## Ru2Ba3O8 (C2/m)
r²SCAN results
remark: the magnetic order is undecided
total magnetic moment per atom: 0.00 μ_B/atom

## zircon-type CrNdO4
r2SCAN+U results
remark: 4f moments left out
total magnetic moment per atom: 0.00 μ_B/atom